Computed values

Within PBEsol, phosphorus substituting for aluminum in cubic AlAs (uncharged) (remark: from a small supercell, whose images affect the defect strongly) is found to have a d_P–As (4 nearest As) of 2.51 angstrom.
Within r2SCAN, a phosphorus interstitial in cubic BAs (charge state -1) is found to have a separation of phosphorus from its 2nd nearest neighbouring arsenic atom of 2.63 angstrom, a k_stretch(P–As) for the 2nd closest As atom to P of 3.2 eV/Å², a distance between P and its 3rd closest As neighbor of 2.70 angstrom and a k_stretch(P–As) for the 3rd nearest As of 3.3 eV/Å².
Within HSE06, phosphorus substituting for gallium in zinc-blende GaAs (space group F-43m) (charge state +2) is found to have a d_P–As (4 nearest As) of 2.38 angstrom and a longitudinal force constant ΦL(P–As) for the 4 As atoms nearest to P of 5.3 eV/Å².